Relaxed structures from a DFT study of Mo on Al's site near the interface of amorphous Al2O3 on monolayer MoS2

They can include metastable forms and reference structures, such as a clean host or a free molecule. Learned potentials proposed many of the starting structures, and made any amorphous part.

A periodic cell (Al59H8Mo17O94S32, charge +1), relaxed in r2SCAN+rVV10:
210
Lattice="12.6898 0 0 0 10.9897 0 0 0 19.6064" pbc="T T T"
S 3.51 1.679 1.484
S 6.674 1.681 1.482
S 9.841 1.681 1.492
S 1.906 4.431 1.499
S 5.088 4.428 1.482
S 8.257 4.429 1.482
S 11.434 4.428 1.48
S 0.331 7.177 1.468
S 3.513 7.17 1.484
S 6.672 7.175 1.492
S 9.835 7.184 1.483
S 1.939 9.912 1.502
S 5.094 9.916 1.491
S 8.255 9.92 1.489
S 11.404 9.923 1.498
S 0.299 1.692 1.555
Mo 1.921 0.77 3.043
Mo 5.091 0.763 3.043
Mo 8.253 0.763 3.044
Mo 3.503 3.511 3.044
Mo 6.673 3.511 3.043
Mo 9.846 3.522 3.044
Mo 1.918 6.267 3.039
Mo 5.089 6.253 3.049
Mo 8.257 6.258 3.042
Mo 11.433 6.266 3.026
Mo 0.315 9.003 3.03
Mo 11.417 0.756 3.063
Mo 0.321 3.532 3.072
Mo 3.518 8.993 3.05
Mo 6.678 9.006 3.054
Mo 9.838 9.011 3.056
S 0.326 1.683 4.615
S 3.509 1.675 4.589
S 6.671 1.681 4.604
S 9.834 1.69 4.601
S 1.921 4.444 4.608
S 5.087 4.419 4.604
S 8.258 4.427 4.604
S 11.421 4.461 4.592
S 0.327 7.178 4.591
S 3.504 7.165 4.613
S 6.675 7.171 4.61
S 9.85 7.174 4.595
S 1.905 9.906 4.561
S 5.091 9.926 4.61
S 8.257 9.926 4.615
S 11.433 9.914 4.611
H 2.018 10.561 6.564
H 8.53 6.784 6.733
H 9.129 1.702 7.018
H 3.152 2.327 7.163
O 2.196 2.581 7.28
O 11.391 3.52 7.337
O 2.336 10.847 7.437
O 4.759 1.985 7.719
O 11.667 6.615 7.702
O 8.65 6.78 7.696
O 10.581 9.175 7.678
O 12.395 0.628 7.834
O 9.516 1.604 7.894
O 3.728 4.603 7.923
O 0.809 8.867 7.885
O 6.255 4.862 8.089
Al 11.963 4.925 8.11
O 1.05 5.335 8.058
Al 1.394 1.237 8.197
Al 11.303 2.029 8.175
Al 10.28 7.589 8.227
Al 12.049 9.865 8.233
Al 0.789 7.124 8.336
Al 5.223 3.483 8.441
O 2.805 7.553 8.409
O 4.595 9.904 8.425
Al 1.985 3.923 8.496
Mo 4.288 6.227 8.478
O 5.86 7.343 8.473
Al 2.574 9.353 8.491
Al 7.255 6.151 8.648
Al 5.2 0.603 8.686
O 6.87 1.075 9.104
O 0.574 2.776 9.155
Al 8.584 1.385 9.412
Al 5.615 8.843 9.402
O 2.406 1.091 9.644
O 10.949 1.95 9.942
O 11.568 4.856 9.856
O 10.119 7.272 9.934
O 0.252 7.315 10.024
O 12.072 9.912 10.017
O 2.67 3.736 10.111
O 9.418 0.061 10.217
O 5.27 3.316 10.2
O 7.649 6.205 10.341
O 6.986 9.373 10.297
O 2.221 9.644 10.252
O 3.734 6.154 10.412
O 4.906 0.526 10.499
O 8.051 2.575 10.639
Al 1.637 2.352 10.657
Al 11.77 3.327 10.719
Al 11.277 0.299 10.831
Al 11.549 6.428 10.788
Al 6.241 1.877 10.915
O 4.737 8.553 10.879
Al 0.614 8.852 10.926
Al 3.17 0.146 10.957
Al 4.025 4.436 11.088
Al 8.309 10.134 11.174
O 0.235 0.93 11.378
Al 8.978 7.2 11.384
Al 3.444 7.575 11.558
O 0.521 3.263 11.815
Al 6.866 5.631 11.815
Al 5.676 9.944 11.796
O 9.234 8.873 11.944
O 7.076 0.217 12.018
O 2.653 1.669 12.132
Al 8.849 3.14 12.084
O 10.569 3.552 12.061
O 10.265 6.242 12.128
O 1.802 7.929 12.119
O 5.335 4.974 12.261
O 12.595 5.708 12.26
O 12.104 8.43 12.339
O 3.948 10.335 12.417
O 10.705 10.868 12.523
O 2.912 4.381 12.594
O 5.878 2.3 12.659
O 7.724 4.332 12.696
O 7.766 6.823 12.763
Al 0.798 1.549 12.925
Al 1.047 4.44 13.092
Al 10.969 4.963 13.13
Al 0.527 7.167 13.143
Al 10.656 9.16 13.132
O 8.837 1.819 13.222
O 4.064 7.137 13.223
O 6.249 9.031 13.223
Al 3.258 2.716 13.628
Al 10.345 1.086 13.726
Al 7.099 1.276 13.668
Al 6.082 3.84 13.743
O 1.447 0.038 13.797
Al 3.185 10.805 13.872
Al 3.468 5.602 13.966
O 12.034 1.575 14.085
O 1.515 2.868 14.126
Al 8.135 5.754 14.133
O 1.627 5.873 14.127
Al 4.943 8.35 14.174
O 12.217 4.365 14.324
O 9.656 4.82 14.337
O 4.324 3.927 14.524
O 9.505 8.641 14.535
O 3.801 1.276 14.633
O 12.185 7.162 14.676
O 6.577 5.283 14.801
Al 7.512 9.155 14.797
O 6.983 10.92 14.835
O 6.891 2.639 14.854
O 3.672 9.459 14.922
O 11.735 9.752 14.868
Al 0.282 10.955 15.098
O 9.812 0.45 15.231
Al 12.601 2.844 15.395
O 6.056 8.254 15.524
Al 0.071 5.653 15.684
O 3.777 6.029 15.705
O 8.461 6.582 15.761
Al 10.103 7.173 15.832
Al 12.579 8.371 15.996
Al 9.906 4.377 16.068
Al 10.059 9.827 16.063
O 10.815 2.849 16.236
O 1.163 9.634 16.207
O 0.525 1.301 16.259
Al 4.129 1.425 16.384
Al 4.306 4.436 16.41
O 11.018 5.711 16.411
O 0.676 4.127 16.51
Al 2.908 9.533 16.507
O 8.28 9.641 16.469
Al 7.014 2.778 16.622
Al 7.07 5.521 16.605
Al 7.101 0.04 16.684
Al 9.87 1.425 16.7
O 1.018 6.985 16.658
O 3.334 2.942 16.763
O 8.329 4.154 16.809
O 10.952 8.383 16.795
O 5.766 1.325 16.912
O 5.876 4.113 17.043
Al 2.729 6.655 17.011
O 3.045 0.196 17.189
O 8.184 1.467 17.165
Al 5.6 8.1 17.216
O 3.669 8.174 17.352
O 10.608 0.027 17.493
Al 1.995 3.758 17.581
Al 1.397 0.775 17.675
O 6.322 6.66 17.709
O 5.983 9.806 17.72
O 2.958 5.166 17.902
H 11.381 10.891 18.077
H 5.446 10.252 18.385
O 1.544 2.347 18.571
O 0.368 10.831 18.697
H 0.536 9.924 18.955
H 0.976 2.354 19.366

A periodic cell (Al59H8Mo17O94S32, charge +1, net moment 2 μB), relaxed in r2SCAN+rVV10:
210
Lattice="12.6898 0 0 0 10.9897 0 0 0 19.6064" pbc="T T T"
S 3.561 1.626 1.478
S 6.729 1.624 1.476
S 9.895 1.626 1.49
S 1.961 4.381 1.497
S 5.142 4.372 1.475
S 8.313 4.374 1.478
S 11.488 4.374 1.479
S 0.383 7.122 1.466
S 3.566 7.114 1.477
S 6.728 7.12 1.485
S 9.89 7.129 1.481
S 1.987 9.859 1.497
S 5.148 9.861 1.485
S 8.31 9.866 1.486
S 11.453 9.869 1.498
S 0.351 1.64 1.553
Mo 1.973 0.717 3.04
Mo 5.144 0.708 3.036
Mo 8.307 0.708 3.042
Mo 3.557 3.458 3.039
Mo 6.726 3.455 3.036
Mo 9.901 3.466 3.042
Mo 1.972 6.214 3.037
Mo 5.145 6.198 3.04
Mo 8.311 6.203 3.038
Mo 11.486 6.211 3.026
Mo 0.365 8.947 3.027
Mo 3.572 8.938 3.042
Mo 6.731 8.95 3.047
Mo 11.47 0.703 3.062
Mo 0.375 3.479 3.07
Mo 9.89 8.955 3.055
S 0.379 1.628 4.613
S 3.565 1.62 4.582
S 6.723 1.625 4.598
S 9.887 1.636 4.602
S 1.976 4.392 4.605
S 5.143 4.365 4.598
S 8.31 4.371 4.6
S 11.476 4.405 4.591
S 0.381 7.124 4.591
S 3.561 7.111 4.605
S 6.728 7.115 4.603
S 9.902 7.118 4.594
S 1.959 9.85 4.553
S 5.144 9.87 4.603
S 8.308 9.871 4.613
S 11.485 9.859 4.61
H 2.032 10.483 6.558
H 8.586 6.667 6.743
H 9.225 1.906 7.073
H 3.142 2.268 7.078
O 2.192 2.506 7.222
O 11.376 3.547 7.352
O 2.356 10.789 7.421
O 4.776 1.925 7.747
O 11.692 6.626 7.726
O 8.697 6.693 7.706
O 10.564 9.163 7.693
O 12.389 0.602 7.832
O 3.704 4.504 7.811
O 9.57 1.663 7.938
O 0.802 8.875 7.953
Al 1.402 1.184 8.149
Al 11.974 4.936 8.132
O 1.051 5.308 8.08
Al 11.405 2.076 8.24
O 6.182 4.89 8.194
Al 10.285 7.569 8.233
Al 12.031 9.857 8.241
O 5.962 7.428 8.323
O 2.781 7.51 8.294
Al 5.127 3.473 8.43
Al 2.044 3.901 8.415
Mo 4.338 6.202 8.448
Al 0.841 7.109 8.356
Al 2.608 9.3 8.485
O 4.593 9.899 8.456
Al 7.238 6.195 8.649
Al 5.215 0.575 8.736
O 0.571 2.713 9.069
O 6.874 1.068 9.183
Al 5.661 8.805 9.349
Al 8.6 1.427 9.417
O 2.361 1.005 9.636
O 11.544 4.879 9.878
O 10.098 7.294 9.948
O 10.994 1.98 10.006
O 12.065 9.923 10.035
O 2.643 3.666 10.079
O 0.268 7.294 10.058
O 9.452 0.097 10.198
O 5.245 3.276 10.209
O 3.929 5.996 10.22
O 7.011 9.409 10.271
O 2.328 9.5 10.322
O 7.59 6.264 10.362
O 4.908 0.463 10.591
Al 1.569 2.314 10.61
O 8.068 2.616 10.646
Al 11.285 0.325 10.847
Al 11.698 3.396 10.792
Al 11.51 6.464 10.82
Al 6.273 1.892 10.922
O 4.815 8.529 10.854
Al 3.147 0.166 10.964
Al 0.51 8.835 10.956
Al 4.002 4.384 11.064
Al 8.34 10.173 11.142
O 0.273 0.891 11.395
Al 8.93 7.216 11.386
Al 5.768 9.938 11.705
O 0.492 3.252 11.803
Al 6.777 5.711 11.836
Al 3.31 8.355 11.763
O 9.19 8.892 11.943
O 7.116 0.245 12.006
O 2.667 1.639 12.132
Al 8.805 3.193 12.115
O 10.529 3.576 12.122
O 10.186 6.222 12.133
O 5.254 5.027 12.315
O 12.533 5.705 12.276
O 1.643 8.129 12.271
O 11.941 8.342 12.301
O 3.746 10.125 12.397
O 10.683 10.887 12.529
O 2.877 4.378 12.554
O 5.893 2.317 12.657
O 7.666 4.391 12.691
O 7.706 6.88 12.788
Al 0.78 1.565 12.938
Al 1.028 4.457 13.082
Al 10.586 9.174 13.131
O 8.818 1.863 13.245
Al 10.928 4.995 13.168
Al 0.445 7.167 13.177
O 3.974 7.335 13.188
O 6.212 9.119 13.223
Al 3.239 2.747 13.614
Al 10.321 1.112 13.732
Al 7.095 1.303 13.681
O 1.416 0.075 13.832
Al 6.057 3.867 13.752
Al 3.479 5.7 13.827
Al 3.139 10.831 13.877
O 12.007 1.602 14.086
O 1.496 2.886 14.113
Al 8.097 5.794 14.139
O 1.618 5.919 14.053
Al 4.941 8.414 14.199
O 12.192 4.387 14.348
O 9.611 4.843 14.365
O 4.305 3.943 14.493
O 9.455 8.685 14.543
O 3.812 1.291 14.591
O 12.1 7.146 14.701
O 6.547 5.314 14.812
Al 7.516 9.195 14.81
O 6.984 10.955 14.849
O 6.872 2.67 14.862
O 11.718 9.748 14.859
O 3.688 9.538 14.954
Al 0.25 10.964 15.122
O 9.804 0.464 15.24
Al 12.56 2.859 15.406
O 6.065 8.287 15.526
O 3.775 6.083 15.604
Al 0.003 5.651 15.727
O 8.437 6.61 15.774
Al 10.084 7.177 15.85
Al 12.552 8.383 15.998
Al 9.856 4.389 16.095
Al 10.033 9.843 16.079
O 10.777 2.867 16.245
O 1.146 9.637 16.195
O 0.485 1.32 16.274
Al 4.273 4.473 16.335
Al 4.114 1.448 16.356
O 0.641 4.135 16.524
O 10.974 5.711 16.46
Al 2.886 9.572 16.517
O 8.261 9.673 16.496
Al 6.977 2.806 16.632
Al 7.03 5.544 16.615
O 0.991 6.989 16.627
Al 7.08 0.069 16.698
Al 9.845 1.437 16.713
O 3.304 2.96 16.707
O 8.284 4.18 16.839
O 10.926 8.399 16.801
O 5.741 1.351 16.913
Al 2.723 6.683 16.919
O 5.824 4.141 17.023
O 3.019 0.236 17.181
O 8.16 1.496 17.175
Al 5.582 8.129 17.215
O 3.648 8.194 17.324
O 10.592 0.041 17.501
Al 1.996 3.784 17.553
Al 1.384 0.822 17.685
O 6.292 6.688 17.715
O 5.953 9.835 17.722
O 2.971 5.196 17.804
H 11.363 10.893 18.085
H 5.424 10.274 18.398
O 1.56 2.391 18.574
O 0.358 10.845 18.67
H 0.605 10.024 19.097
H 1.002 2.408 19.375

A periodic cell (Al59H8Mo17O94S32, net moment 3 μB), relaxed in r2SCAN+rVV10:
210
Lattice="12.6898 0 0 0 10.9897 0 0 0 19.6064" pbc="T T T"
S 3.554 1.62 1.498
S 6.718 1.62 1.496
S 9.887 1.622 1.503
S 1.954 4.371 1.514
S 5.133 4.366 1.495
S 8.303 4.368 1.494
S 11.483 4.368 1.492
S 0.38 7.116 1.478
S 3.56 7.11 1.495
S 6.719 7.116 1.501
S 9.883 7.125 1.492
S 1.984 9.854 1.51
S 5.139 9.858 1.504
S 8.301 9.862 1.499
S 11.451 9.864 1.506
S 0.348 1.634 1.568
Mo 11.481 6.206 3.035
Mo 0.362 8.943 3.038
Mo 1.967 0.708 3.056
Mo 5.136 0.704 3.058
Mo 8.299 0.703 3.055
Mo 11.464 0.697 3.072
Mo 0.369 3.473 3.086
Mo 3.549 3.452 3.059
Mo 6.719 3.451 3.055
Mo 9.894 3.463 3.054
Mo 1.966 6.207 3.051
Mo 5.138 6.192 3.058
Mo 8.304 6.199 3.051
Mo 3.564 8.933 3.061
Mo 6.724 8.946 3.064
Mo 9.885 8.952 3.064
S 0.37 1.621 4.626
S 3.552 1.615 4.606
S 6.718 1.621 4.617
S 9.882 1.63 4.612
S 1.968 4.387 4.623
S 5.135 4.36 4.618
S 8.305 4.368 4.614
S 11.469 4.403 4.603
S 0.374 7.12 4.601
S 3.554 7.104 4.623
S 6.722 7.111 4.618
S 9.898 7.115 4.602
S 1.951 9.842 4.572
S 5.138 9.864 4.622
S 8.304 9.866 4.625
S 11.48 9.854 4.62
H 1.898 10.563 6.592
H 8.574 6.697 6.725
H 9.095 1.723 7.036
H 3.031 2.341 7.09
O 2.088 2.57 7.269
O 11.356 3.536 7.346
O 2.285 10.866 7.427
O 4.774 1.994 7.695
O 11.66 6.625 7.677
O 8.697 6.706 7.686
O 10.532 9.181 7.679
O 12.346 0.637 7.847
O 9.492 1.616 7.905
O 3.644 4.517 7.912
O 0.752 8.902 7.873
Al 11.958 4.94 8.108
O 6.135 4.99 8.137
O 1.022 5.336 8.054
Al 1.344 1.242 8.221
Al 11.279 2.05 8.193
Al 10.275 7.578 8.213
Al 12 9.871 8.24
Al 0.828 7.143 8.303
O 2.735 7.578 8.283
Al 5.088 3.548 8.396
Mo 4.34 6.308 8.432
O 6.04 7.559 8.361
Al 2.03 3.967 8.48
Al 2.56 9.369 8.47
O 4.542 9.954 8.455
Al 7.221 6.267 8.635
Al 5.187 0.637 8.69
O 6.864 1.075 9.128
O 0.52 2.776 9.191
Al 8.572 1.397 9.429
Al 5.614 8.876 9.383
O 2.387 1.107 9.648
O 11.555 4.868 9.856
O 10.119 7.283 9.927
O 10.908 1.96 9.957
O 0.254 7.323 10.002
O 12.044 9.914 10.025
O 9.405 0.069 10.231
O 5.237 3.35 10.172
O 2.612 3.756 10.152
O 2.199 9.659 10.236
O 7.642 6.227 10.338
O 3.806 6.141 10.427
O 6.947 9.43 10.352
O 4.894 0.575 10.51
O 8.035 2.599 10.644
Al 1.618 2.364 10.661
Al 11.779 3.33 10.7
Al 11.258 0.306 10.835
Al 11.552 6.439 10.768
Al 3.167 0.149 10.943
Al 6.213 1.93 10.888
O 4.726 8.58 10.873
Al 0.62 8.855 10.903
Al 4 4.446 11.078
Al 8.298 10.154 11.198
O 0.212 0.931 11.387
Al 8.971 7.204 11.37
Al 3.484 7.541 11.545
O 0.502 3.257 11.843
Al 6.85 5.645 11.802
Al 5.684 9.958 11.785
O 9.231 8.876 11.938
O 7.085 0.231 12.062
O 2.635 1.672 12.146
Al 8.85 3.159 12.08
O 10.569 3.572 12.051
O 10.273 6.27 12.128
O 1.826 7.904 12.09
O 5.331 4.967 12.279
O 12.6 5.719 12.258
O 12.128 8.453 12.342
O 3.95 10.351 12.415
O 10.69 10.873 12.533
O 5.87 2.321 12.65
O 2.906 4.386 12.615
O 7.725 4.353 12.694
O 7.757 6.834 12.758
Al 0.789 1.559 12.924
Al 1.044 4.448 13.094
Al 10.973 4.978 13.117
Al 0.542 7.179 13.128
Al 10.652 9.158 13.113
O 8.841 1.848 13.231
O 4.072 7.139 13.239
O 6.247 9.045 13.23
Al 3.25 2.727 13.627
Al 10.34 1.098 13.727
Al 7.093 1.289 13.656
Al 6.076 3.855 13.73
O 1.44 0.047 13.806
Al 3.179 10.824 13.862
Al 3.467 5.607 13.973
O 12.03 1.58 14.097
O 1.509 2.876 14.143
Al 8.129 5.759 14.118
O 1.623 5.882 14.14
Al 4.935 8.371 14.17
O 12.214 4.378 14.325
O 9.659 4.838 14.329
O 4.323 3.931 14.536
O 9.513 8.648 14.53
O 3.795 1.289 14.639
O 12.193 7.18 14.67
O 6.882 2.652 14.848
O 6.575 5.292 14.804
Al 7.496 9.173 14.786
O 6.976 10.94 14.84
O 3.663 9.476 14.92
O 11.734 9.768 14.887
Al 0.276 10.976 15.104
O 9.807 0.462 15.234
Al 12.607 2.859 15.394
O 6.044 8.269 15.525
Al 0.079 5.669 15.671
O 3.767 6.026 15.721
O 8.461 6.592 15.754
Al 10.104 7.184 15.815
Al 12.576 8.387 15.994
Al 9.911 4.392 16.057
Al 10.06 9.834 16.052
O 10.815 2.862 16.238
O 1.16 9.652 16.224
O 0.523 1.316 16.27
Al 4.127 1.438 16.385
Al 4.318 4.436 16.397
O 11.022 5.725 16.401
O 0.679 4.142 16.512
Al 2.905 9.546 16.506
O 8.278 9.65 16.46
Al 7.016 2.791 16.614
Al 7.075 5.535 16.598
Al 7.101 0.053 16.68
Al 9.87 1.438 16.698
O 1.017 7.003 16.659
O 3.339 2.958 16.779
O 8.334 4.165 16.801
O 10.946 8.389 16.795
O 5.765 1.339 16.915
O 5.882 4.125 17.048
Al 2.724 6.662 17.024
O 3.048 0.207 17.194
O 8.184 1.48 17.166
Al 5.598 8.111 17.216
O 3.667 8.186 17.352
O 10.607 0.04 17.494
Al 1.993 3.774 17.589
Al 1.397 0.78 17.678
O 6.329 6.674 17.706
O 5.986 9.818 17.724
O 2.934 5.188 17.936
H 11.374 10.904 18.083
H 5.446 10.265 18.385
O 1.544 2.355 18.574
O 0.385 10.836 18.718
H 0.538 9.914 18.928
H 0.996 2.356 19.383

A periodic cell (Al59H8Mo17O94S32, charge +1, net moment 2 μB), relaxed in r2SCAN+rVV10:
210
Lattice="12.6898 0 0 0 10.9897 0 0 0 19.6064" pbc="T T T"
S 1.278 0.997 1.545
S 4.432 1.002 1.493
S 7.606 1.004 1.488
S 10.782 1.01 1.499
S 2.862 3.775 1.493
S 6.021 3.76 1.479
S 9.197 3.751 1.477
S 12.364 3.768 1.499
S 1.265 6.523 1.505
S 4.431 6.511 1.492
S 7.6 6.501 1.479
S 10.78 6.51 1.483
S 6.01 9.249 1.493
S 12.367 9.241 1.527
S 2.847 9.251 1.514
S 9.193 9.255 1.48
Mo 9.192 0.091 3.048
Mo 4.443 2.842 3.044
Mo 7.608 2.845 3.037
Mo 6.015 5.586 3.045
Mo 9.196 5.583 3.031
Mo 7.607 8.341 3.034
Mo 2.863 0.09 3.074
Mo 6.02 0.092 3.052
Mo 12.356 0.094 3.067
Mo 10.779 2.845 3.052
Mo 1.277 2.858 3.051
Mo 2.852 5.601 3.055
Mo 12.367 5.602 3.051
Mo 1.263 8.338 3.078
Mo 4.438 8.333 3.065
Mo 10.765 8.334 3.052
S 1.255 1.026 4.598
S 4.446 1.015 4.615
S 7.609 1.016 4.602
S 10.768 1.019 4.615
S 2.865 3.769 4.595
S 6.025 3.755 4.603
S 9.19 3.761 4.599
S 12.379 3.765 4.595
S 1.259 6.505 4.626
S 4.439 6.502 4.624
S 7.61 6.505 4.581
S 10.764 6.5 4.598
S 2.855 9.247 4.634
S 9.18 9.25 4.604
S 12.346 9.25 4.623
S 6.031 9.251 4.61
H 1.689 10.855 6.585
H 8.239 6.927 6.734
H 8.63 1.513 6.927
H 2.846 2.495 7.149
O 1.9 2.768 7.281
O 11.099 3.714 7.271
O 2.003 0.091 7.47
O 9.111 1.723 7.734
O 4.492 2.196 7.72
O 11.388 6.765 7.725
O 8.393 6.979 7.695
O 10.343 9.354 7.687
O 12.076 0.85 7.806
O 3.471 4.79 7.828
O 0.54 9.053 7.897
Al 10.858 2.183 7.985
O 0.785 5.545 8.035
Al 11.708 5.052 8.138
Al 1.05 1.489 8.242
O 5.92 5.148 8.162
Al 10.011 7.767 8.229
Al 11.792 10.077 8.24
Al 0.429 7.31 8.309
O 2.584 7.787 8.338
Al 4.9 3.725 8.418
Al 1.791 4.173 8.43
O 5.636 7.633 8.422
O 4.298 10.146 8.428
Mo 3.986 6.494 8.464
Al 2.303 9.588 8.484
Al 4.96 0.829 8.684
Al 6.965 6.434 8.658
O 6.625 1.298 9.122
O 0.329 3.031 9.181
Al 8.372 1.632 9.399
Al 5.33 9.067 9.388
O 2.073 1.323 9.684
O 10.482 2.17 9.742
O 11.319 4.957 9.873
O 9.877 7.446 9.931
O 12.661 7.497 10.015
O 11.831 10.162 10.029
O 2.473 4.034 10.065
O 9.113 0.229 10.187
O 5.013 3.546 10.188
O 1.931 9.868 10.242
O 7.386 6.455 10.347
O 6.683 9.606 10.305
O 3.589 6.381 10.425
O 4.631 0.761 10.49
Al 1.47 2.708 10.636
O 7.795 2.802 10.631
Al 11.568 3.317 10.669
Al 10.875 0.492 10.781
Al 11.284 6.533 10.76
Al 2.901 0.37 10.942
Al 6 2.107 10.886
O 4.438 8.802 10.874
Al 0.343 9.032 10.914
Al 3.813 4.668 11.102
Al 8.017 10.328 11.182
O 12.318 1.437 11.329
Al 8.737 7.394 11.38
Al 3.217 7.772 11.593
O 0.343 3.56 11.794
Al 6.629 5.864 11.818
Al 5.398 10.185 11.778
O 8.979 9.068 11.918
O 6.81 0.437 12.017
O 10.354 3.666 12.047
O 2.358 1.911 12.1
Al 8.61 3.353 12.069
O 9.987 6.373 12.093
O 1.55 8.101 12.089
O 5.107 5.199 12.269
O 12.325 5.94 12.261
O 11.861 8.684 12.349
O 3.67 10.586 12.417
O 10.379 0.092 12.507
O 5.616 2.519 12.636
O 2.67 4.631 12.601
O 7.482 4.549 12.686
O 7.526 7.039 12.78
Al 0.462 1.85 12.862
Al 0.784 4.696 13.092
Al 10.713 5.112 13.098
Al 0.239 7.398 13.137
Al 10.389 9.392 13.137
O 8.553 2.041 13.213
O 5.977 9.255 13.197
O 3.801 7.353 13.282
Al 2.97 2.937 13.608
O 1.126 0.285 13.669
Al 10.066 1.316 13.708
Al 6.831 1.489 13.653
Al 5.848 4.053 13.703
Al 2.867 0.053 13.856
Al 3.165 5.834 14.012
O 11.752 1.808 14.077
O 1.243 3.106 14.111
Al 7.887 5.948 14.133
O 1.345 6.124 14.131
Al 4.675 8.62 14.169
O 11.956 4.584 14.315
O 9.403 4.998 14.324
O 4.089 4.12 14.485
O 9.214 8.873 14.519
O 3.464 1.511 14.65
O 11.871 7.385 14.666
O 6.699 0.144 14.819
O 6.623 2.856 14.842
O 6.317 5.487 14.809
Al 7.249 9.369 14.785
O 11.443 9.987 14.832
O 3.408 9.719 14.912
Al 0.006 0.197 15.029
O 9.529 0.677 15.215
Al 12.347 3.067 15.391
O 5.782 8.467 15.51
Al 12.492 5.882 15.682
O 8.226 6.786 15.746
O 3.411 6.111 15.812
Al 9.873 7.384 15.793
Al 12.307 8.61 15.976
Al 9.664 4.585 16.061
O 0.914 9.855 16.072
Al 9.768 10.049 16.052
O 0.271 1.51 16.222
O 10.564 3.057 16.246
Al 4.164 4.565 16.265
Al 3.822 1.656 16.405
O 10.762 5.921 16.41
O 0.431 4.352 16.482
Al 2.624 9.752 16.493
O 7.989 9.859 16.46
Al 6.771 2.993 16.609
Al 6.845 5.747 16.614
O 0.726 7.237 16.631
Al 6.811 0.259 16.663
Al 9.599 1.638 16.69
O 3.099 3.231 16.816
O 8.089 4.365 16.804
O 10.677 8.612 16.769
O 5.476 1.554 16.888
O 5.655 4.331 17.062
Al 2.399 6.847 17.116
O 2.745 0.422 17.205
O 7.908 1.676 17.153
Al 5.322 8.316 17.204
O 3.389 8.378 17.321
O 10.303 0.231 17.487
Al 1.724 4.046 17.615
Al 1.091 1.012 17.677
O 6.083 6.895 17.699
O 5.679 10.037 17.693
H 11.111 0.079 18.023
O 2.4 5.505 18.199
H 5.121 10.501 18.326
O 0.034 10.96 18.533
O 1.222 2.594 18.556
H 0.199 10.323 19.231
H 0.622 2.712 19.309
